DFT results

PBEsol run on orthorhombic InBAsSb (Pmm2), under an applied pressure of 4.5 GPa finished: N(E) within ~0.2 eV of E_F = 0.327 states/eV per atom, mean Fermi speed = 7.667 10⁵ m/s